DFT-HSE06 run on monoclinic BaGeS₃ (#14) finished: calculated band gap E_g = 2.62 eV
r²SCAN+U run on cubic SrCrO₃ (#221) finished: crystallographic density D_x = 5.58 g/cm3
DFT-r2SCAN run on trigonal Zr₂CH (#156) finished: volume = 13.2 Å³/atom
r²SCAN+U fit to orders, Monte Carlo run on orthorhombic Cr₂OCl₂ (#70) finished: Néel temperature T_N from a fit to the energies of magnetic orderings = 160 K